Computed values

1. MgRh₄Ir₄ [P3̄m1]: DFT (r2SCAN) formation energy from the elements -0.15 eV per atom
2. RbK7GaSn [P3m1]: DFT (r2SCAN) formation energy from the elements -0.08 eV per atom
3. K2Sr(CO3)2 [R-3m]: DFT (r2SCAN) formation energy from the elements -2.15 eV per atom
4. Nd2CuO4-type La₂PdO₄: DFT (r2SCAN) formation energy from the elements -2.79 eV per atom
5. InTaSe₂ [P6̄m2]: r2SCAN+rVV10 formation energy from the elements -0.75 eV per atom
6. TaPt₂Cu [Pmmn]: DFT (PBE) formation energy from the elements -0.59 eV per atom
7. Nb₁₀O₂₃I₄ [Cmm2]: r2SCAN+rVV10 formation energy from the elements -2.60 eV per atom
8. LaBiMn₂O₆ [R3]: DFT (r2SCAN) formation energy from the elements -2.34 eV per atom
9. NaTaN2 [R-3m]: DFT (r2SCAN) formation energy from the elements -1.10 eV per atom
10. KHBr₂ [I4/mcm]: hybrid DFT (HSE06) formation energy from the elements -1.09 eV per atom
11. NaPt₂Se₃ [P6₃mc]: hybrid DFT (HSE06) formation energy from the elements -0.73 eV per atom
12. VNiB₃ [Cmcm]: DFT (r2SCAN) formation energy from the elements -0.57 eV per atom
13. Sc₄Rh₇Ge₆ [Im3̄m]: DFT (r2SCAN) formation energy from the elements -0.98 eV per atom
14. MgHfBi [P4/nmm]: DFT (r2SCAN) formation energy from the elements -0.29 eV per atom
15. LiMgIn [P63/mmc]: DFT (PBEsol) formation energy from the elements -0.22 eV per atom
16. NaSrBrCl₂ [P6₃mc]: DFT (PBEsol) formation energy from the elements -2.11 eV per atom